Simulation summary

HgAl2Se2 (space group R-3m) was studied in r2SCAN meta-GGA, where its mean electron effective mass equals 0.33 electron masses.

AgAuAl2O4 (space group P-6m2) was studied in PBEsol+D3(BJ), where its mean electron effective mass equals 0.53 electron masses.

ZnAl2SnN4 (space group I-4) was studied in HSE06 hybrid DFT, where its mean electron effective mass equals 0.24 electron masses.

Within DFT-LDA, Cs2Na2TiTe4 (space group C222) (remark: doubtful) is found to have a mean electron effective mass of 1.80 electron masses.

Within TPSS, Al3AsSb2 (space group I-4m2) is found to have a mean electron effective mass of 0.15 electron masses.

Within DFT (PBEsol), ScAuO2 (space group P6_3/mmc) (ε_biax = -1% in the (0001) plane) is found to have a mean electron effective mass of 0.60 electron masses.

InAlPSb (space group Pm) was studied in revTPSS (remark: doubtful: the gap is so narrow that the bands may be inverted), where its mean electron effective mass equals 0.09 electron masses.

ordered Al0.5Ga1.5S3 (space group P1) was studied in DFT (PBEsol), where its mean electron effective mass equals 0.26 electron masses.

Ba3SrCl4Br4 (space group I4mm) was studied in r2SCAN meta-GGA, where its mean electron effective mass equals 0.78 electron masses.

InGaAl3Sb5 (space group Imm2) was studied in DFT (PBEsol), where its mean electron effective mass equals 0.05 electron masses.

Within r2SCAN meta-GGA, KScS2 (space group P-3m1) is found to have a mean electron effective mass of 0.85 electron masses.

Li2Ga2Se3Te (space group C2) was studied in EV93, where its mean electron effective mass equals 0.35 electron masses.

Within TASK, Ag3NbO4 (space group Imm2) is found to have a mean electron effective mass of 0.63 electron masses.

Within DFT (PBEsol), Cs2MgSiTe4 (space group I-42m) is found to have a mean electron effective mass of 0.44 electron masses.

Within WC, Cs2RbTlF4 (space group P2/m) is found to have a mean electron effective mass of 0.63 electron masses.

Cd2HgZnSTe3 (space group Amm2) was studied in HISS, where its mean electron effective mass equals 0.13 electron masses.